Sc₂GeSe₄ (R-3m) / MACE-MPA-0+D3(BJ) (machine-learned potential) (remark: without LO-TO splitting) / highest optical phonon frequency at Γ 283 cm^-1
SrCu₃O₄ (Cmmm), -1.5% strain applied along the [010] axis / DFT-PBEsol (remark: doubtful) / E_strained − E_unstrained 2.191 meV/atom / axial stress under uniaxial loading (tensile positive) -3.550 GPa